Simulation summary

[r²SCAN] Sc4NiRh2Ag [R-3m]: electrons per atom (filled shells, Ag 4d) = 9.7, band centre from the Fermi level (filled shells, Ag 4d) = -5.75 eV
[r²SCAN] Nb4Ru5Zn [P4/mmm]: plasma frequency = 3.77 eV, rms Fermi velocity = 3.23 ×10⁵ m/s, resistivity times mean free path = 12.9 ×10⁻¹⁶ Ω m², lowest plasma frequency = 1.64 eV, highest plasma frequency = 4.47 eV, resistivity times mean free path along best axis = 9.25 ×10⁻¹⁶ Ω m²
[r2SCAN+rVV10] HgTl2S [R3m]: band centre from the Fermi level (filled shells, S 3p) = -3.17 eV
[r2SCAN+rVV10] Sr6Sb2ON [Fm-3m]: mean Bader basin volume (Sr) = 20.2 Å³, mean Bader basin volume (Sb) = 55.1 Å³, mean Bader basin volume (O) = 16.9 Å³, mean Bader basin volume (N) = 19.4 Å³
[r²SCAN] Ti2CoRhBi2 [Pm]: electron mass (at 2° from a) = 1.7 m_e, electron mass (along b) = 2.3 m_e, electron mass (at 2° from the normal to the ab plane) = 7.7 m_e
[r²SCAN] Ag8Zn2Al [C2/m]: resistivity times mean free path along worst axis = 11.9 ×10⁻¹⁶ Ω m²
[r2SCAN+U] NaV2O5 [Pmn2_1]: elastic constant (C11) = 184 GPa, elastic constant (C12) = 31.9 GPa, elastic constant (C13) = 91.7 GPa, elastic constant (C22) = 38.8 GPa, elastic constant (C23) = 20.8 GPa, elastic constant (C33) = 181 GPa
[r²SCAN] Sr3In9Sn2 [Immm]: resistivity times mean free path along worst axis = 23.8 ×10⁻¹⁶ Ω m²
[r²SCAN] BaSr2F8 [Immm]: log moment slope with log volume = 0.04, hydrostatic bulk modulus = 64.1 GPa
[r2SCAN+rVV10] C16H16CuN2S4 [P2_1/c]: formation energy = -0.01 eV per atom
[r2SCAN+rVV10] LiMn2ZrSe6 [P-3m1]: states at the Fermi level = 0.22 per eV per atom
[r2SCAN+rVV10] IrBrCl6 [C2/c]: field gradient Vzz (Br) = 124 ×10²¹ V/m², field gradient's asymmetry (Br) = 0.06, quadrupole coupling size (Br) = 928 MHz, highest NQR line (Br) = 464 MHz
[r²SCAN] Sc6Mg2Co [Amm2]: states at the Fermi level per eV per atom of its element (Sc 3d) = 0.94, states at the Fermi level per eV per atom of its element (Co 3d) = 0.28
[r²SCAN] Ga3O3N [P1]: volume = 13.0 Å³ per atom
[r²SCAN] Ir2GeSi [Pmn21]: absorption of a small sphere in water (400 to 700 nm) = 9.5 μm²/μm³, absorption of a small sphere in water (700 to 1350 nm) = 8.1 μm²/μm³
[r2SCAN+U] Ba2La4CuPtO10 [Cmmm]: formation energy = -2.97 eV per atom
[HSE06] Cu4AuBi [F-43m]: computed band gap = 0.00 eV
[r2SCAN+U] MgZnFe4O8 [R3m]: bulk modulus = 183 GPa
[r²SCAN] RbBa2(N3)5 [P2/c]: hole mass (along b) = 4.2 m_e, hole mass (at 6° from the normal to the ab plane) = 9.9 m_e, hole mass (at 6° from a) = 19 m_e
[HSE06] Sr3BiAs [P2_1/c]: computed band gap = 0.84 eV
[r2SCAN+U] MgMn2(PO4)2 [Amm2]: largest spin moment within a sphere = 4.17 μB, mean spin splitting in the top 1 eV of filled states = 0.009 eV, mean spin splitting in the bottom 1 eV of empty states = 0.005 eV, best other order less best altermagnet = 0.6 meV per magnetic atom
[r²SCAN] Nd2CuScS5 [Cmc2_1]: electron mass (along a) = 1.1 m_e, electron mass (along c) = 1.1 m_e, electron mass (along b) = 5.7 m_e
[r2SCAN+rVV10] Cs2TlSb [Imm2]: volume = 43.8 Å³ per atom
[r²SCAN] CaPdPt2Si2 [P-3m1]: mean Bader basin volume (Ca) = 13.6 Å³, mean Bader basin volume (Pd) = 15.0 Å³, mean Bader basin volume (Pt) = 25.2 Å³, mean Bader basin volume (Si) = 12.8 Å³
[r²SCAN] Sc4CuZn2Ga [R-3m]: states at the Fermi level per eV per atom of its element (Sc 3d) = 0.98, states at the Fermi level per eV per atom of its element (Cu 3d) = 0.16, states at the Fermi level per eV per atom of its element (Zn 3d) = 0.016, states at the Fermi level per eV per atom of its element (Ga 4s) = 0.009, states at the Fermi level per eV per atom of its element (Ga 4p) = 0.23
[r²SCAN] MgAu2Zn2 [I4/mmm]: permittivity at 633 nm (ε1) = -24, permittivity at 633 nm (ε2) = 16
[r²SCAN] PdGe12Si16P3 [P1]: net magnetic moment = 0.03 μB per atom
[r²SCAN] BaNi5As2 [Immm]: field gradient Vzz (Ba) = -6.40 ×10²¹ V/m², field gradient's asymmetry (Ba) = 0.36, quadrupole coupling size (Ba) = 36.5 MHz, highest NQR line (Ba) = 18.6 MHz, field gradient Vzz (As) = -6.72 ×10²¹ V/m², field gradient's asymmetry (As) = 0.61
[r²SCAN] Rb2Li3AlO4 [Ibam]: mean Bader basin volume (Rb) = 23.4 Å³, mean Bader basin volume (Li) = 2.9 Å³, mean Bader basin volume (Al) = 3.5 Å³, mean Bader basin volume (O) = 18.3 Å³
[HSE06] Cs2AgCl7 [I4/mmm]: computed band gap = 1.65 eV
[r²SCAN] CeNiSn [P6_3/mmc]: log moment slope with log volume = 1.09, hydrostatic bulk modulus = 63.9 GPa
[r²SCAN] Mn2FeAl [Pmmm]: states at the Fermi level = 0.49 per eV per atom